Simulation summary

* glassy 95HfO2–5TiO2 (mol%): r2SCAN with HSE06's shift (remark: a learned potential made the glass) theoretical Tauc bandgap E_g 4.65 eV, index of refraction at 633 nm 2.105
* glassy 63.9SiO2–26.5Y2O3–9.5Al2O3 (mol%): r2SCAN with HSE06's shift (remark: a learned potential made the glass) theoretical Tauc bandgap E_g 6.45 eV, index of refraction at 633 nm 1.723
* glassy 86Al2O3–14Y2O3 (mol%): r2SCAN with HSE06's shift (remark: a learned potential made the glass) theoretical Tauc bandgap E_g 5.77 eV, index of refraction at 633 nm 1.714
* glassy 57.5La2O3–29.9SiO2–12.6HfO2 (mol%): r2SCAN with HSE06's shift (remark: a learned potential made the glass) theoretical Tauc bandgap E_g 5.51 eV, index of refraction at 633 nm 1.974
* amorphous Si61Y39 oxynitride with 52% N: r2SCAN with HSE06's shift (remark: a learned potential made the glass) theoretical Tauc bandgap E_g 4.46 eV, index of refraction at 633 nm 1.982
* glassy 88.9HfO2–7.2Y2O3–3.9Al2O3 (mol%): r2SCAN with HSE06's shift (remark: a learned potential made the glass) theoretical Tauc bandgap E_g 5.56 eV, index of refraction at 633 nm 2.053
* glassy Ge44Te45Se11: r2SCAN with HSE06's shift (remark: a learned potential made the glass; this method failed a lab check: Tauc gap, between like materials) theoretical Tauc bandgap E_g 0.419 eV
* amorphous Sn52Zn27Ge21 oxide: r2SCAN with HSE06's shift (remark: a learned potential made the glass) theoretical Tauc bandgap E_g 2.56 eV, index of refraction at 633 nm 1.982
* amorphous Ge26As15Se59: r2SCAN with HSE06's shift (remark: a learned potential made the glass; this method failed a lab check: Tauc gap, between like materials) theoretical Tauc bandgap E_g 1.49 eV
* glassy Ge27As10Se39Te24: r2SCAN with HSE06's shift (remark: a learned potential made the glass; this method failed a lab check: Tauc gap, between like materials) theoretical Tauc bandgap E_g 0.990 eV
* glassy 48.8La2O3–45ZrO2–6.2Al2O3 (mol%): r2SCAN with HSE06's shift (remark: a learned potential made the glass) theoretical Tauc bandgap E_g 5.16 eV, index of refraction at 633 nm 2.059
* glassy Hf0.72Lu0.28O1.471N0.26: r2SCAN with HSE06's shift (remark: a learned potential made the glass) theoretical Tauc bandgap E_g 4.20 eV, index of refraction at 633 nm 2.173
* glassy 49.3Al2O3–34.3HfO2–16.4ZrO2 (mol%): r2SCAN with HSE06's shift (remark: a learned potential made the glass) theoretical Tauc bandgap E_g 5.62 eV, index of refraction at 633 nm 1.847
* amorphous Sn12Ga10Te52S26: r2SCAN with HSE06's shift (remark: a learned potential made the glass; this method failed a lab check: Tauc gap, between like materials) theoretical Tauc bandgap E_g 0.569 eV
* amorphous Y88Al12 oxynitride with 48% N: r2SCAN with HSE06's shift (remark: a learned potential made the glass) theoretical Tauc bandgap E_g 3.18 eV, index of refraction at 633 nm 2.306
* glassy Al0.44Hf0.24Sc0.21Y0.11O0.986N0.423: r2SCAN with HSE06's shift (remark: a learned potential made the glass) theoretical Tauc bandgap E_g 4.14 eV, index of refraction at 633 nm 2.079